DFT results

formula  case  functional  remark  result
the reaction Mo((CH3)3CN)2(N(CH3)2)2* → Mo((CH3)3CN)2(CH3NCH2)(N(CH3)2)* + H* on Mo(110) precovered with 9.1 O per nm²  1.75 nm² cell  harmonic transition-state theory on rev-vdW-DF2  this method missed its lab check on clean surfaces' barriers; the layer rearranges into a higher form than its reference, and a lower one may exist; the barrier may be too high, as the path starts above the reactants' lowest state; may be too fast, as any rise to the separated fragments isn't counted  log10 of the rate constant of the forward reaction in s⁻¹ at 200 °C 7.9; log10 of the rate constant of the forward reaction in s⁻¹ at 300 °C 8.8; log10 of the rate constant of the forward reaction in s⁻¹ at 400 °C 9.4
the reaction Ru(CH3)Cp(CO)* → Ru(CH3)(CO)* + (Cp)* on Ru(0001)  -  harmonic transition-state theory on RPBE//rev-vdW-DF2  DFT didn't follow the whole path  log10 of the rate constant of the forward reaction in s⁻¹ at 200 °C 5.3; log10 of the rate constant of the forward reaction in s⁻¹ at 300 °C 6.7; log10 of the rate constant of the forward reaction in s⁻¹ at 400 °C 7.6; 300 °C reverse rate constant per site at unit coverages, log10(k/s⁻¹) -0.5